Computed values

When Ag₂AlBiO₁₂Te₂Zn₂ in #142 is calculated with r²SCAN, the bulk modulus is 125 GPa. When Ga₂Mg₃Sr in #191 is calculated with r2SCAN, from the optical spectrum, the Drude plasma energy ħω_p is 5.39 eV. When Mn5FeBi6 in R-3 is calculated with r²SCAN, the modulus of rigidity (G) is 27 GPa and the Young's modulus is 69 GPa. We ran HSE06, with r2SCAN's spin-orbit correction on orpiment (As₂S₃) in #14 and found that its computed energy gap of the photodiode's absorbing layer is 2.72 eV. We ran HSE06 on SrCaPb2O6 in R3 and found that its computed direct band gap is 3.09 eV, its crystallographic density D_x is 7.06 g/cm3 and its energy above the convex hull of competing phases is 11 meV/atom. We ran isotropic Eliashberg theory in r2SCAN on OSc₃Zn in #221 (spin-orbit: if heavy) and found that its superconducting critical temperature T_c from the isotropic Eliashberg equations is 0.0 K. We ran r2SCAN+rVV10 on a (112̄0)-oriented ordered GeTe₀.₈Se₀.₂ surface in #160 and found that its specific surface energy is 0.46 J/m². When MgRhBi in F-43m is calculated with Meep, on r2SCAN+rVV10, the contrast for dense lines and spaces on the mask is 96.4 % and the mask's best-focus shift between two pitches is 5.1 nm.